Calculated properties

formula	symmetry	functional	static dielectric constant ε0
Sr2MgO2ClBr	I4mm	r2SCAN	9.3